With r2SCAN+D4, we obtain for NbTeSeI2 (P-1, #2) an E_form of -0.57 eV per atom.